| formula | space group | system | method | remark | result | observed |
|---|---|---|---|---|---|---|
| Al2PBi | R-3m, rhombohedral | - | SevenNet-l3i5 (machine-learned potential) | - | bulk modulus 67 GPa | - |
| Ir2NiPtCu6 | Pm, monoclinic | - | DFT-PBEsol | - | calculated Eg 0.00 eV | - |
| YGe3 | Cmcm, orthorhombic | - | PET-OMAD-S (machine-learned potential) | - | mean atomic volume 20.0 Å^3/atom | - |
| AgGaS2 | P3m1, trigonal | - | DD-RSH-CAM | - | calculated Eg 2.07 eV | AgGaS2 (I-42d): band gap 2.62 eV (298 K) |
| GdNiSn | P6_3/mmc, hexagonal | - | PET-OMat-S (machine-learned potential) | - | elastic modulus C44 47.74 GPa; highest zone-center phonon frequency of the computed cell 194.8 1/cm; Voigt-Reuss-Hill Poisson ratio ν_VRH 0.304; longitudinal sound velocity vl (polycrystalline) 3.754 km/s; speed of sound (shear waves, polycrystal) 1.991 km/s; θD^el 239.2 K | - |
| YLuAg2Te4 | P-3m1 | 2 + 2 superlattice | hybrid DFT (HSE06) | - | ρ 7.194 g/cm3; mean nearest-neighbour (NN) spacing 3.051 angstrom; cell parameter a 4.330 angstrom; c 28.14 angstrom; Lu–neighbour distance averaged over the 6 closest atoms 3.048 angstrom; Y–neighbour distance averaged over the 6 closest atoms 3.079 angstrom | - |
| HfTiFe4Al2 | P4/mmm | 1 + 1 superlattice | DFT (r2SCAN) | - | formation energy -0.22 eV/atom | - |
| BaCo2GaAs | Cmme, orthorhombic | 2/2 superlattice | PET-OMat-S (machine-learned potential) | - | mean atomic volume 20.2 Å^3/atom | - |
| Ge2BiAsSe2 | Cm, monoclinic | 1/1 superlattice | HSE06+D3(BJ) | doubtful | calculated Eg 0.38 eV | - |
| Pt4CoNi | P4/nmm, tetragonal | - | OFR2 | doubtful: it includes the strain energy of another functional's geometry | formation energy -0.10 eV/atom | - |
| NbMoCN | P-3m1 | 2 + 2 superlattice | PET-OMat-S (machine-learned potential) | - | formation energy -0.47 eV/atom | - |
| NaAlTe2 | P-3m1, trigonal | - | vdW-DF2 | - | calculated Eg 0.61 eV | - |
| ordered Pd2Al1.5Ga1.5 | P2/c, monoclinic | 2/2 superlattice | DFT-PBEsol | doubtful | density of electronic states g(E) within roughly 0.4 eV on either side of the Fermi level 0.265 states/eV per atom | - |
| LaCePt8 | P4/mmm, tetragonal | 1/1 superlattice | SevenNet-l3i5 (machine-learned potential) | - | formation energy -0.67 eV/atom | - |
| In3GaSe2S2 | Pm, monoclinic | - | PBEsol+D3(BJ) | - | electron effective mass 0.22 m_e | - |
| NaLiB2C2 | P-6m2 | 4 + 4 superlattice | SevenNet-l3i5 (machine-learned potential) | - | formation energy -0.24 eV/atom | - |